{"formula": "ordered BaS0.25Se0.75", "sg": "R-3m, rhombohedral", "case": "(11-20) slab, 11.5 Å film", "xc": "PET-MAD-S 1.6 (machine-learned potential)", "surface energy [J/m2]": 0.7}
{"formula": "Ga2GeSe", "sg": "I-42d, tetragonal", "case": "(1 1 0) slab, 4.0 Å film", "xc": "PET-OMAD-S (machine-learned potential)", "surface energy [J/m2]": 0.5}
{"formula": "CV2", "sg": "P-3m1", "case": "Sb substituting for V, 1 in 18", "xc": "HSE06", "remark": "doubtful: it includes the strain energy of another functional's geometry", "substitution energy [eV]": 3.8}
{"formula": "Mo3TaS4Se4", "sg": "Pm, monoclinic", "xc": "r2SCAN+D3(BJ)", "mean spacing of the layers [Å]": 6.277}
{"formula": "Ti2AgLi3Cs4Te8", "sg": "C2, monoclinic", "xc": "HSE06", "remark": "doubtful: it includes the strain energy of another functional's geometry", "energy of mixing from Cs2Li2TiTe4 and Cs2Ag2TiTe4 in the C222 structure [meV/atom]": -0.592}
{"formula": "Ga4Sr3", "sg": "Immm, orthorhombic", "case": "(0 1 0) slab, 7.1 Å film", "xc": "r²SCAN", "mean distance to the nearest neighbour [Å]": 2.855, "distance between the film's outermost nuclei [Å]": 4.790, "shortest distance between two atoms [Å]": 2.521}
{"formula": "Ti3Pt2NiGe3", "sg": "Imm2", "xc": "r²SCAN", "hole mass (harmonic mean over directions) [m_e]": 0.753}
{"formula": "Cr7V", "sg": "I4/mmm, tetragonal", "xc": "PET-OMat-S (machine-learned potential)", "volume [Å³/atom]": 12}
{"formula": "FeSc3C4", "sg": "Immm, orthorhombic", "xc": "LDA", "net magnetic moment [μB/atom]": 0.1}
{"formula": "ScMo2Al2In2", "sg": "Imm2", "xc": "HSE06", "volume [Å³/atom]": 18}
{"formula": "Zr2PS2", "sg": "R-3m, rhombohedral", "case": "Cl incorporated on the S sublattice, 1 in 14", "xc": "PET-OMat-S (machine-learned potential)", "remark": "doubtful: it includes the strain energy of another functional's geometry", "substitution energy [eV]": -0.6}
{"formula": "Ag2BeGeSe4", "sg": "I-4, tetragonal", "case": "Br incorporated on the Se sublattice, 1 in 16", "xc": "r²SCAN", "net spin moment of the cell [μB]": 1, "largest spin moment on one atom [μB]": 0.219}
{"formula": "FeLa2LiO6", "sg": "R-3, rhombohedral", "case": "Br incorporated on the Fe sublattice, 1 in 4", "xc": "HSE06", "remark": "not the ground state; doubtful: it includes the strain energy of another functional's geometry", "substitution energy [eV]": 6.8}
{"formula": "In2Ti7ScC4P2", "sg": "P3m1, trigonal", "case": "middle pair", "xc": "r²SCAN", "density of states within about 0.4 eV of the Fermi level [states/eV per atom]": 0.467}
{"formula": "Fe5Ga3N", "sg": "I4mm, tetragonal", "xc": "r²SCAN", "remark": "doubtful: it includes the strain energy of another functional's geometry", "energy of mixing from Fe8N and Ga8N in the I4/mmm structure [meV/atom]": 29.32}
{"formula": "LiNbO3-type TiNiO3", "case": "As incorporated on the O sublattice, 1 in 24", "xc": "r²SCAN", "remark": "not the ground state", "net spin moment of the cell [μB]": 15, "largest spin moment on one atom [μB]": 1.663}
{"formula": "Al2In2AsSb3", "sg": "C2, monoclinic", "xc": "LDA", "theoretical widest gap near the Fermi level [eV]": 0.260, "theoretical gap between filled and empty levels [eV]": 0.260}
{"formula": "GaTi2Ge3", "sg": "Amm2, orthorhombic", "xc": "r²SCAN", "theoretical band gap [eV]": 0.0}
{"formula": "AlAg2Pd3", "sg": "C2/m, monoclinic", "case": "Cd incorporated on the Al sublattice, 1 in 6", "xc": "r²SCAN", "lattice constant a [Å]": 4.226, "lattice constant b [Å]": 12.67, "lattice constant c [Å]": 6.983, "mean distance from the doped site to its 12 nearest neighbours [Å]": 2.819, "change in volume per atom [%]": 1.116}
{"formula": "Ni3PtGeSi3", "sg": "R3, rhombohedral", "case": "neutral Si vacancy, 32-atom cell", "xc": "r2SCAN+SOC", "density of states within about 0.4 eV of the Fermi level [states/eV per atom]": 0.349}
{"formula": "TcCs2Br4I2", "sg": "I4/mmm, tetragonal", "case": "(1 0 0) slab, 15.5 Å film", "xc": "PBEsol", "theoretical band gap [eV]": 0.0}
{"formula": "V2ZnO4", "sg": "R3m, rhombohedral", "case": "neutral O vacancy (site 2 of 4), 28-atom cell, from the pure elements", "xc": "GAM", "remark": "doubtful: it includes the strain energy of another functional's geometry", "formation energy [eV]": 4.9}
{"formula": "Zr6C3N", "sg": "C2, monoclinic", "xc": "PET-OMat-S (machine-learned potential)", "bulk modulus [GPa]": 157}
{"formula": "MgLiCl2Br", "sg": "P2_1/m, monoclinic", "case": "(0 0 1) slab, 9.0 Å film", "xc": "rVV10", "ionization energy [eV]": 7.7}